First-principles data

substitutional Ag on Cu sites at the (101)[010] symmetric tilt grain boundary of θ-phase CuAl$_2$, one solute atom per 0.92 nm² | DFT-PBEsol (remark: not checked against measurements; a lower structure of the clean boundary exists) | solute segregation energy to the energetically preferred site from a substitutional site in bulk CuAl$_2$ (negative if bound) -0.18 eV